DFT results

1. CsDyGeBr6 (#149): r2SCAN+rVV10 basal-plane hole effective mass 16 m0, effective mass of holes in the c direction 43 m0